First-principles data

compound, symmetry, case, theory, remark, energy relative to the rocksalt structure [meV/atom]
PbTe, Cmcm, -, MACE-MPA-0 (machine-learned potential), -, 30.60
wurtzite magnesium oxide, P6₃mc, -, rSCAN, -, 115.5
delta′-niobium nitride, P6₃/mmc, NiAs-type starting geometry, r2SCAN meta-GGA, doubtful: it includes the strain energy of another functional's geometry, -52.76
B2 rubidium bromide, -, -, revPBE+D3(BJ), -, 3.08